* GeSi5 (space group I-4m2): GFN1-xTB (tight binding) theoretical band-gap energy 0.47 eV
* CaHfPt2Sn (space group I-4m2): DFT-r2SCAN minimum optical phonon frequency ω_min at the Γ point (imaginary modes negative) 80.43 cm⁻¹
* MoFe2Ni (space group P4/mmm), at 2.5 GPa: PBEsol+SOC (remark: doubtful) electronic DOS in a window of about ±0.2 eV centered on the Fermi energy 0.730 states/eV per atom, highest spin moment of any atom 1.235 μB, maximum absolute site-resolved orbital moment m_orb 0.041 μB
* ScAgS2 (space group P-3m1): DFT-r2SCAN mass per unit volume 4.672 g cm⁻³, mean nearest-neighbor separation 2.641 angstrom, lattice parameter along the a axis 3.720 angstrom, unit cell dimension c 6.433 angstrom, ⟨d_NN⟩ (S site, 6-fold coordination) 2.686 angstrom
* TiVGe (space group I4/mmm), uniaxial [100] strain of +0.5%: MACE-MPA-0 (machine-learned potential) strain energy 0.131 meV/atom, uniaxial stress σ (positive in tension) 0.565 GPa
* HfGeN2O (space group I4mm), on the lattice of HfZrN2O: HLE17 electronic DOS in a window of about ±0.2 eV centered on the Fermi energy 0.071 states/eV per atom
* ZrP2O6F2 (space group P-3m1): rVV10 formation energy -2.81 eV/atom
* Mg2PbGeAs4 (space group I-4): MACE-MPA-0 (machine-learned potential) (remark: without LO-TO splitting) highest optical phonon frequency at Γ 294 cm⁻¹
* NiAs-type SnCu (space group P63/mmc): optB88-vdW electronic DOS in a window of about ±0.2 eV centered on the Fermi energy 0.353 states/eV per atom, mean Fermi speed 11.49 10⁵ m/s
* La2CdCu (space group P4/mmm): GAM V/N 29.1 Å^3/atom
* La3NAs2 (space group Immm): DFT-PBEsol (remark: without LO-TO splitting) highest optical phonon frequency at Γ 274 cm⁻¹
* Hf3V3C5N (space group P4/mmm): r2SCAN+D3(BJ) formation energy -0.82 eV/atom
* Nb2AlMo (space group P4/mmm): MACE-MPA-0 (machine-learned potential) V/N 16.9 Å^3/atom
* Ti3NbNi2 (space group Fmm2): PET-OMat-S (machine-learned potential) (remark: without LO-TO splitting) highest optical phonon frequency at Γ 313 cm⁻¹
* wurtzite ZnTe (space group P63mc), +1.2% biaxial strain in the (0001) plane: DFT-r2SCAN strain energy 2.603 meV/atom, ⟨σ_∥⟩ (tension positive) 1.276 GPa
* YAgSeS (space group P3m1), SL with (m, n) = (3, 3): DFT-PBEsol formation energy -1.28 eV/atom
* Hf5TiS6 (space group P-62m), ε_biax = +2% in the (0001) plane: DFT-PBEsol theoretical band-gap energy 0.00 eV
* Sr4Zn (space group Pm-3m): DFT-HSE06 stiffness matrix element C11 8.43 GPa, stiffness matrix element C12 17.41 GPa, stiffness matrix element C44 5.18 GPa
* HfMoSe4 (space group C2/m): DFT-HSE06 net magnetic moment μ 0.34 μB per atom
* NaClF6 (space group R-3): vdW-DF3-opt1 (remark: doubtful) electron effective mass m* 2.13 m₀
* lime (calcium oxide), uniaxial [110] strain of +1.6%: DFT-r2SCAN theoretical band-gap energy 4.15 eV; vs lab value: unstrained CaO (rock-salt, Fm-3m): band gap = 7.09 eV
* ordered Cd0.2Zn0.8Te (space group R3m): PBEsol+D3 V/N 29.1 Å^3/atom
* Cs3Ag2Cl2Br3 (space group I4/mmm), uniaxial [110] strain of -2%: DFT-r2SCAN V/N 37.0 Å^3/atom
* CsNbI6 (space group R-3m): r2SCAN+D3(BJ) minimum optical phonon frequency ω_min at the Γ point (imaginary modes negative) -26.65 cm⁻¹